Relaxed structures from a DFT study of the reaction O-La(C5H5)2* + O3 → O-La(C5H5)(C5H5O3)* (oxidant's insertion; following O-H* + LaCp3 → O-La(C5H5)2* + CpH; the grafted La is bonded to two O and two OH of the surface) on α-cristobalite SiO2(101) with 4.9 single silanols per nm²

They can include metastable forms and reference structures, such as a clean host or a free molecule. Learned potentials proposed many of the starting structures, and made any amorphous part.

A slab (C10H25LaO67Si32), relaxed in r2SCAN+rVV10 with the first 40 atoms held:
135
Lattice="12.8567 0 0 -2.0524 12.6918 0 0 0 27.5" pbc="T T F"
H 7.08 2.814 6
H 3.353 5.987 6
H -0.375 9.16 6
H 8.755 12.333 6
H 1.73 0.184 6.474
H 10.859 3.357 6.474
H 7.132 6.53 6.474
H 3.405 9.703 6.474
O 5.86 1.102 7.332
O 2.133 4.275 7.332
O 11.262 7.448 7.332
O 7.535 10.621 7.332
Si 6.589 2.542 7.355
Si 2.862 5.715 7.355
Si -0.866 8.888 7.355
Si 8.264 12.061 7.355
Si 2.254 0.294 7.843
O 9.266 0.518 7.774
Si 11.383 3.467 7.843
O 5.539 3.691 7.774
Si 7.656 6.64 7.843
O 1.812 6.864 7.774
Si 3.929 9.813 7.843
O 10.942 10.037 7.774
O 0 2.816 7.898
O 9.129 5.989 7.898
O 5.402 9.162 7.898
O 1.675 12.335 7.898
Si 5.232 0.017 8.345
O 2.383 1.84 8.29
Si 1.505 3.19 8.345
O 11.512 5.013 8.29
Si 10.634 6.363 8.345
O 7.785 8.186 8.29
Si 6.907 9.536 8.345
O 4.058 11.358 8.29
O 7.806 2.577 8.414
O 4.078 5.75 8.414
O 0.351 8.923 8.414
O 9.48 12.096 8.414
Si 5.375 4.895 8.849
Si 9.105 1.721 8.85
O 10.406 2.675 8.866
O 6.683 5.844 8.864
Si 1.652 8.066 8.852
O 2.955 9.021 8.861
Si 10.779 11.237 8.853
O -0.776 12.193 8.862
O 5.299 0.623 9.839
O 1.516 3.815 9.836
O 10.64 6.96 9.846
O 6.94 10.193 9.816
O 5.146 4.343 10.343
O 1.466 7.495 10.347
O 10.576 10.653 10.345
O 8.9 1.157 10.353
Si 4.538 0.431 11.244
O -0.001 2.189 11.229
O 5.507 8.488 11.2
Si 6.265 9.915 11.244
O 1.671 11.736 11.246
Si 0.838 3.581 11.281
O 9.171 5.357 11.349
Si 10.002 6.75 11.31
O 3.613 1.714 11.504
O -0.14 4.82 11.626
O 9.005 7.985 11.623
O 5.203 11.099 11.569
Si 9.359 1.35 11.892
Si 5.61 4.536 11.878
Si 1.942 7.758 11.875
Si 11.064 10.874 11.875
O 10.82 0.729 12.144
O 7.068 3.861 12.072
O 3.413 7.131 12.12
O -0.336 10.248 12.127
O 2.064 9.323 12.22
O -1.697 12.45 12.227
O 9.436 2.903 12.326
O 5.783 6.096 12.282
O 5.678 0.394 12.445
Si 12.369 1.13 12.359
O 1.959 3.508 12.441
Si 8.591 4.281 12.403
O 11.16 6.75 12.433
Si 4.96 7.483 12.358
O 7.411 9.959 12.383
Si 1.204 10.69 12.429
Si 4.993 12.223 12.698
O 8.289 0.542 12.81
Si 3.336 2.709 12.777
O 4.546 3.803 12.835
Si -0.329 5.944 12.787
O 0.895 6.993 12.834
Si 8.744 9.114 12.756
O 10.001 10.125 12.847
O 12.559 1.783 13.837
O 5.178 8.229 13.798
O 8.749 4.971 13.873
O 1.456 11.332 13.856
H 0.592 2.098 14.041
O 3.221 1.861 14.112
H 6.083 8.214 14.141
O 4.685 11.501 14.144
O 8.379 8.406 14.176
H 4.716 10.533 14.151
O -0.409 5.281 14.259
H 7.102 2.42 14.416
H 11.887 4.509 14.376
H 8.829 7.582 14.389
H 8.409 4.48 14.628
H -1.584 11.991 14.733
La 4.563 0.286 15.029
H -0.287 10.029 15.152
C 6.644 2.155 15.361
H 4.993 3.637 15.545
C -1.464 11.768 15.791
H 7.864 0.413 16.028
H 1.484 1.132 15.999
C 5.533 2.797 15.955
C -0.641 10.499 16.071
C 7.034 1.082 16.199
O 10.085 11.744 16.336
C 1.283 0.234 16.587
H -1.254 9.768 16.605
C 0.491 10.966 16.925
C 5.216 2.105 17.138
C 0.44 12.275 17.199
C 6.144 1.042 17.29
H 1.248 10.285 17.303
O 0.3 0.628 17.546
O 10.342 12.1 17.71
H 4.427 2.367 17.83
H 3.161 0.117 17.867
H 6.196 0.355 18.124

A slab (C10H25LaO67Si32), relaxed in r2SCAN+rVV10 with the first 40 atoms held:
135
Lattice="12.8567 0 0 -2.0524 12.6918 0 0 0 27.5" pbc="T T F"
H 7.08 2.814 6
H 3.353 5.987 6
H -0.375 9.16 6
H 8.755 12.333 6
H 1.73 0.184 6.474
H 10.859 3.357 6.474
H 7.132 6.53 6.474
H 3.405 9.703 6.474
O 5.86 1.102 7.332
O 2.133 4.275 7.332
O 11.262 7.448 7.332
O 7.535 10.621 7.332
Si 6.589 2.542 7.355
Si 2.862 5.715 7.355
Si -0.866 8.888 7.355
Si 8.264 12.061 7.355
Si 2.254 0.294 7.843
O 9.266 0.518 7.774
Si 11.383 3.467 7.843
O 5.539 3.691 7.774
Si 7.656 6.64 7.843
O 1.812 6.864 7.774
Si 3.929 9.813 7.843
O 10.942 10.037 7.774
O 0 2.816 7.898
O 9.129 5.989 7.898
O 5.402 9.162 7.898
O 1.675 12.335 7.898
Si 5.232 0.017 8.345
O 2.383 1.84 8.29
Si 1.505 3.19 8.345
O 11.512 5.013 8.29
Si 10.634 6.363 8.345
O 7.785 8.186 8.29
Si 6.907 9.536 8.345
O 4.058 11.358 8.29
O 7.806 2.577 8.414
O 4.078 5.75 8.414
O 0.351 8.923 8.414
O 9.48 12.096 8.414
Si 5.375 4.895 8.849
Si 9.105 1.721 8.851
O 10.406 2.675 8.866
O 6.683 5.844 8.864
Si 1.652 8.067 8.852
O 2.955 9.021 8.861
Si 10.779 11.237 8.852
O -0.776 12.193 8.863
O 5.299 0.624 9.839
O 1.511 3.814 9.837
O 10.641 6.961 9.845
O 6.942 10.193 9.816
O 5.145 4.343 10.344
O 1.467 7.497 10.348
O 10.574 10.651 10.342
O 8.905 1.156 10.354
Si 4.538 0.432 11.242
O 0.001 2.189 11.244
O 5.507 8.488 11.199
Si 6.266 9.914 11.244
O 1.67 11.736 11.241
Si 0.839 3.581 11.286
O 9.176 5.355 11.347
Si 10.002 6.751 11.309
O 3.613 1.714 11.504
O -0.139 4.821 11.635
O 9.001 7.982 11.621
O 5.204 11.099 11.566
Si 9.362 1.348 11.893
Si 5.612 4.535 11.878
Si 1.943 7.762 11.876
Si 11.064 10.871 11.871
O 7.071 3.863 12.068
O 3.412 7.133 12.122
O -0.336 10.244 12.121
O 10.823 0.728 12.151
O 2.066 9.327 12.222
O -1.695 12.445 12.227
O 9.437 2.902 12.327
O 5.782 6.095 12.282
O 5.678 0.392 12.444
Si 12.372 1.124 12.37
O 1.966 3.515 12.44
Si 8.594 4.28 12.402
O 11.16 6.754 12.433
Si 4.96 7.483 12.358
O 7.41 9.957 12.384
Si 1.202 10.692 12.424
Si 4.994 12.221 12.696
O 8.288 0.542 12.809
Si 3.338 2.71 12.778
O 4.553 3.799 12.838
Si -0.329 5.949 12.791
O 0.894 7 12.836
Si 8.742 9.111 12.754
O 10.002 10.119 12.843
O 5.178 8.23 13.798
O 12.564 1.769 13.852
O 8.75 4.971 13.872
O 1.448 11.339 13.852
O 3.219 1.86 14.111
H 0.601 2.069 14.063
H 6.085 8.218 14.137
H 4.718 10.528 14.145
O 4.684 11.496 14.139
O 8.378 8.404 14.176
O -0.413 5.295 14.267
H 7.038 2.486 14.39
H 11.901 4.51 14.381
H 8.829 7.581 14.389
H 8.409 4.48 14.626
H -1.409 11.605 14.675
La 4.567 0.285 15.024
H -0.001 9.756 15.216
C 6.614 2.192 15.342
H 4.937 3.632 15.6
C -1.307 11.437 15.745
H 7.887 0.463 15.94
H 1.497 0.861 15.875
C 5.505 2.796 15.978
C 7.048 1.111 16.147
C -0.411 10.24 16.105
O 10.231 11.351 16.257
C -0.713 12.673 16.504
H -0.989 9.49 16.653
C 0.66 10.817 16.97
C 5.234 2.072 17.153
C 0.515 12.131 17.181
C 6.189 1.028 17.259
O 0.304 0.354 17.415
H 1.447 10.207 17.402
O 10.423 11.787 17.618
H 3.178 0.043 17.845
H 4.458 2.302 17.871
H 6.277 0.324 18.076
